Calculated properties

r2SCAN with HSE06's shift run on arsenic-tellurium-selenium glass (5 at.% As, 32 at.% Te and 63 at.% Se) (remark: a learned potential made the glass) finished: index of refraction at 1550 nm = 3.862
r2SCAN with HSE06's shift run on germanium-silicon-tellurium-selenium glass (29 at.% Ge, 20 at.% Si, 27 at.% Te and 24 at.% Se) (remark: a learned potential made the glass) finished: index of refraction at 1550 nm = 3.407
r2SCAN with HSE06's shift run on GeTe2S glass (remark: a learned potential made the glass) finished: index of refraction at 1550 nm = 3.582
r2SCAN with HSE06's shift run on amorphous As41Se59 (remark: a learned potential made the glass) finished: index of refraction at 1550 nm = 2.903
r2SCAN with HSE06's shift run on silicon-selenium glass (42 at.% Si and 58 at.% Se) (remark: a learned potential made the glass) finished: index of refraction at 1550 nm = 2.234
r2SCAN with HSE06's shift run on amorphous Ge37Te63 (remark: a learned potential made the glass) finished: index of refraction at 1550 nm = 4.512